Formula; Symmetry; Theory; Remark; Result
CsRbIn2Br4; C2, no. 5; MACE-MPA-0 (machine-learned potential); doubtful: it relaxed to a cell whose proportions differ from the given one's by over 8%; "Hill shear modulus 3.59 GPa; Hill Young's modulus EH 9.44 GPa; highest phonon frequency at q = 0 for the cell used in the calculation 99.16 cm^-1; mixing enthalpy with respect to C2/c CsInBr2 and C2/c RbInBr2 4.010 meV atom⁻¹; Poisson's ratio νH in the Hill approximation 0.316; longitudinal wave velocity of the polycrystalline aggregate 1.934 km/s"
V2PtNi8; C2/m, no. 12; SevenNet-l3i5 (machine-learned potential); -; "Hill shear modulus 65.13 GPa; Hill Young's modulus EH 178.3 GPa; Poisson's ratio νH in the Hill approximation 0.368; longitudinal wave velocity of the polycrystalline aggregate 5.571 km/s; transverse elastic wave velocity in the polycrystal 2.542 km/s; elastic Debye temperature θD 378.2 K"
Ti4Ru2Fe4Ir2Zn3Ga; Fmm2, no. 42; MACE-MPA-0 (machine-learned potential); -; "Hill shear modulus 78.14 GPa; Hill Young's modulus EH 204.6 GPa; highest phonon frequency at q = 0 for the cell used in the calculation 238.7 cm^-1; mixing enthalpy with respect to P-4m2 Ti2RuFe2IrGa2 and P-4m2 Ti2RuFe2IrZn2 -0.650 meV atom⁻¹; Poisson's ratio νH in the Hill approximation 0.309; longitudinal wave velocity of the polycrystalline aggregate 5.409 km/s"
Bi4S2TeSeCl4; Cm; PET-OMAD-S+D3(BJ) (machine-learned potential); -; "Hill shear modulus 14.26 GPa; Hill Young's modulus EH 36.96 GPa; highest phonon frequency at q = 0 for the cell used in the calculation 264.4 cm^-1; mixing enthalpy with respect to P3m1 Bi2STeCl2 and P3m1 Bi2SSeCl2 1.195 meV atom⁻¹; Poisson's ratio νH in the Hill approximation 0.296"
Hf3Au2CuAl3; P-62m; PET-MAD-S 1.6 (machine-learned potential); -; "Hill shear modulus 65.18 GPa; Hill Young's modulus EH 169.7 GPa; C11 217.6 GPa; C12 85.21 GPa; C13 124.2 GPa; C33 180.6 GPa"
Ti2AgAl3; P3m1, no. 156; EAM (force field); -; "Hill shear modulus 23.49 GPa; Hill Young's modulus EH 64.28 GPa; C11 123.6 GPa; C12 68.07 GPa; C13 56.46 GPa; C33 123.7 GPa"
In3PSb2; Cm; GGA-PBEsol; -; "Hill shear modulus 22.61 GPa; Hill Young's modulus EH 58.70 GPa; Poisson's ratio νH in the Hill approximation 0.298; empirically predicted hardness HV 3.414 GPa; longitudinal wave velocity of the polycrystalline aggregate 3.791 km/s; transverse elastic wave velocity in the polycrystal 2.033 km/s"
CoPt2Cu4; Immm, no. 71; EAM (force field); -; "Hill shear modulus 50.30 GPa; Hill Young's modulus EH 137.3 GPa; Poisson's ratio νH in the Hill approximation 0.365; longitudinal wave velocity of the polycrystalline aggregate 4.118 km/s; transverse elastic wave velocity in the polycrystal 1.900 km/s; elastic Debye temperature θD 278.6 K"
RuCu6Ni2; Immm, no. 71; MACE-MPA-0 (machine-learned potential); -; "Hill shear modulus 59.65 GPa; Hill Young's modulus EH 158.6 GPa; highest phonon frequency at q = 0 for the cell used in the calculation 219.8 cm^-1; mixing enthalpy with respect to I4/mmm RuNi8 and I4/mmm RuCu8 30.36 meV atom⁻¹; Poisson's ratio νH in the Hill approximation 0.329; longitudinal wave velocity of the polycrystalline aggregate 5.042 km/s"
MgZr4N5; I4/m, no. 87; MACE-MPA-0 (machine-learned potential); -; "Hill shear modulus 131.7 GPa; Hill Young's modulus EH 328.2 GPa; C11 399.0 GPa; C12 126.7 GPa; C13 118.6 GPa; C33 409.5 GPa"
BaPtTe; P6_3/mmc, no. 194; SevenNet-l3i5 (machine-learned potential); -; "Hill shear modulus 21.61 GPa; Hill Young's modulus EH 57.89 GPa; C11 125.4 GPa; C12 80.65 GPa; C13 30.19 GPa; C33 65.06 GPa"
RhCo; P4/mmm; PET-OMat-S (machine-learned potential); -; "Hill shear modulus 118.7 GPa; Hill Young's modulus EH 225.0 GPa; C11 246.0 GPa; C12 -87.35 GPa; C13 30.33 GPa; C33 179.3 GPa"
MnAu6Ag2; C2/m, no. 12; PET-OMat-S (machine-learned potential); -; "Hill shear modulus 26.30 GPa; Hill Young's modulus EH 73.45 GPa; Poisson's ratio νH in the Hill approximation 0.397; longitudinal wave velocity of the polycrystalline aggregate 3.169 km/s; transverse elastic wave velocity in the polycrystal 1.312 km/s; elastic Debye temperature θD 170.1 K"
Al3Ga2NP4; Imm2; GFN1-xTB (tight binding); -; "Hill shear modulus 38.62 GPa; Hill Young's modulus EH 98.22 GPa; highest phonon frequency at q = 0 for the cell used in the calculation 422.5 cm^-1; mixing enthalpy with respect to Imm2 Ga5NP4 and Imm2 Al5NP4 -33.36 meV atom⁻¹; Poisson's ratio νH in the Hill approximation 0.272; empirically predicted hardness HV 5.832 GPa"
Ba2TiS3Se; Immm, no. 71; GGA-PBEsol; -; "Hill shear modulus 28.72 GPa; Hill Young's modulus EH 74.38 GPa; Poisson's ratio νH in the Hill approximation 0.295; longitudinal wave velocity of the polycrystalline aggregate 4.622 km/s; transverse elastic wave velocity in the polycrystal 2.492 km/s; elastic Debye temperature θD 281.3 K"
Ca2ZrSnPN3; Pm; MACE-MPA-0 (machine-learned potential); -; "Hill shear modulus 52.82 GPa; Hill Young's modulus EH 133.1 GPa; highest phonon frequency at q = 0 for the cell used in the calculation 570.5 cm^-1; mixing enthalpy with respect to P2/m Ca2ZrSnN4 and P2/m Ca2ZrSnP4 128.3 meV atom⁻¹; Poisson's ratio νH in the Hill approximation 0.260; longitudinal wave velocity of the polycrystalline aggregate 5.817 km/s"
Cs4STe; R-3m; MACE-MPA-0 (machine-learned potential); -; "Hill shear modulus 5.83 GPa; Hill Young's modulus EH 15.49 GPa; Poisson's ratio νH in the Hill approximation 0.328; longitudinal wave velocity of the polycrystalline aggregate 2.495 km/s; transverse elastic wave velocity in the polycrystal 1.264 km/s; elastic Debye temperature θD 112.7 K"
K2LiHgF6; Fm-3m, no. 225; SevenNet-0 (machine-learned potential); -; "Hill shear modulus 15.00 GPa; Hill Young's modulus EH 39.61 GPa; C11 57.16 GPa; C12 26.44 GPa; C44 14.77 GPa; highest phonon frequency at q = 0 for the cell used in the calculation 390.5 cm^-1"
Ag5Se2S; Imm2, no. 44; PET-OMAD-S (machine-learned potential); -; "Hill shear modulus 11.89 GPa; Hill Young's modulus EH 32.89 GPa; Poisson's ratio νH in the Hill approximation 0.383; longitudinal wave velocity of the polycrystalline aggregate 2.926 km/s; transverse elastic wave velocity in the polycrystal 1.272 km/s; elastic Debye temperature θD 156.0 K"
FeCo4Ir7; P2/m, no. 10; PET-OMat-S (machine-learned potential); -; "Hill shear modulus 148.4 GPa; Hill Young's modulus EH 362.6 GPa; highest phonon frequency at q = 0 for the cell used in the calculation 243.2 cm^-1; mixing enthalpy with respect to Cmmm Fe5Ir7 and Cmmm Co5Ir7 -3.545 meV atom⁻¹; Poisson's ratio νH in the Hill approximation 0.222; longitudinal wave velocity of the polycrystalline aggregate 4.899 km/s"
ZrPtPdIn; F-43m, no. 216; PET-OMAD-S (machine-learned potential); -; "Hill shear modulus 32.48 GPa; Hill Young's modulus EH 91.15 GPa; C11 170.7 GPa; C12 149.7 GPa; C44 65.97 GPa; Poisson's ratio νH in the Hill approximation 0.403"
Ti2Fe3Pt4; C2/m; MACE-MPA-0 (machine-learned potential); -; "Hill shear modulus 78.71 GPa; Hill Young's modulus EH 207.4 GPa; Poisson's ratio νH in the Hill approximation 0.318; longitudinal wave velocity of the polycrystalline aggregate 4.707 km/s; transverse elastic wave velocity in the polycrystal 2.433 km/s; elastic Debye temperature θD 332.7 K"
SrB2C2; P4/mbm, no. 127; GGA-PBEsol; -; "Hill shear modulus 93.94 GPa; Hill Young's modulus EH 228.4 GPa; C11 381.0 GPa; C12 198.8 GPa; C13 21.82 GPa; C33 157.0 GPa"
ZnCd7S2Se4Te2; Imm2, no. 44; Stillinger-Weber (force field); -; "Hill shear modulus 29.17 GPa; Hill Young's modulus EH 74.28 GPa; highest phonon frequency at q = 0 for the cell used in the calculation 377.1 cm^-1; mixing enthalpy with respect to Amm2 Cd4SSe2Te and Amm2 Zn4SSe2Te 22.08 meV atom⁻¹; Poisson's ratio νH in the Hill approximation 0.273; longitudinal wave velocity of the polycrystalline aggregate 4.094 km/s"
Zr4CN3; P-3m1, no. 164; PET-OMat-S (machine-learned potential); -; "Hill shear modulus 140.2 GPa; Hill Young's modulus EH 348.7 GPa; C11 431.8 GPa; C12 134.5 GPa; C13 105.1 GPa; C33 490.9 GPa"
CuAgO2; I4_122, no. 98; SevenNet-0 (machine-learned potential); -; "Hill shear modulus 11.94 GPa; Hill Young's modulus EH 34.63 GPa; mixing enthalpy with respect to P42/mmc AgO and P42/mmc CuO 15.16 meV atom⁻¹; Poisson's ratio νH in the Hill approximation 0.451"
Co2Pd2Ni5; C2/m; MACE-MPA-0 (machine-learned potential); -; "Hill shear modulus 89.48 GPa; Hill Young's modulus EH 232.5 GPa; Poisson's ratio νH in the Hill approximation 0.299; longitudinal wave velocity of the polycrystalline aggregate 5.716 km/s; transverse elastic wave velocity in the polycrystal 3.059 km/s; elastic Debye temperature θD 443.8 K"
RuCo5Al6; Cmmm, no. 65; SevenNet-0 (machine-learned potential); -; "Hill shear modulus 66.76 GPa; Hill Young's modulus EH 179.7 GPa; Poisson's ratio νH in the Hill approximation 0.346; longitudinal wave velocity of the polycrystalline aggregate 6.644 km/s; transverse elastic wave velocity in the polycrystal 3.223 km/s; elastic Debye temperature θD 470.9 K"
Cs2SnF6; Fm-3m, no. 225; SevenNet-0 (machine-learned potential); -; "Hill shear modulus 4.98 GPa; Hill Young's modulus EH 13.09 GPa; C11 18.26 GPa; C12 8.36 GPa; C44 5.01 GPa; Poisson's ratio νH in the Hill approximation 0.313"
Sc6AlGaO2; Fmmm, no. 69; SevenNet-l3i5 (machine-learned potential); -; "Hill shear modulus 26.48 GPa; Hill Young's modulus EH 71.82 GPa; highest phonon frequency at q = 0 for the cell used in the calculation 401.5 cm^-1; mixing enthalpy with respect to Pmmm Sc3GaO and Pmmm Sc3AlO 2.830 meV atom⁻¹; Poisson's ratio νH in the Hill approximation 0.356; longitudinal wave velocity of the polycrystalline aggregate 5.551 km/s"
YSc4In2N7; C2/m, no. 12; GGA-PBEsol; -; "Hill shear modulus 121.7 GPa; Hill Young's modulus EH 301.2 GPa; Poisson's ratio νH in the Hill approximation 0.238"
Sn4SeS4; I4/m, no. 87; MACE-MPA-0 (machine-learned potential); -; "Hill shear modulus 16.75 GPa; Hill Young's modulus EH 45.02 GPa; C11 76.79 GPa; C12 30.36 GPa; C13 30.25 GPa; C33 99.66 GPa"